Within PBEsol, Si: silicon with 2 Si added, in charge state +2, structure 534862 is found to have a net change in energy since the start of -0.54 eV. HfO2: the (−111) surface of monoclinic HfO2 with 1 C, 1 O and 2 H added, structure 414c21 was studied in PBEsol, where its net change in energy since the start equals -1.41 eV.